r2SCAN meta-GGA predicts that PdP2 (C2/c, No. 15) has a ρ of 5.52 g/cc, an E_hull (compound itself excluded from the hull) of -166 meV per atom and an E_coh of 4.12 eV atom⁻¹. In the lab, it shows a density of 5.631 g/cm³ (monoclinic, single crystal, X-ray density, single-crystal X-ray diffraction). r2SCAN meta-GGA predicts that InSiS3 (P1, No. 1) has a ρ of 3.25 g/cc, an E_hull (compound itself excluded from the hull) of 27 meV per atom and an E_coh of 3.90 eV atom⁻¹. a hydrogen-like model (on r²SCAN+rVV10's band mass) gives magnesium in an interstitial position (Mg_{i}) in anti-K2NiF4-type Ca4Bi2O (remark: a hydrogen-like estimate) a donor level below the CBM of 0.01 eV and a distance of the deepest charge transition level from the closer band edge of 0.02 eV. r²SCAN+U predicts that CuAs2O6 (C2/m) has a ρ of 5.76 g/cc and an E_hull (compound itself excluded from the hull) of -16 meV per atom.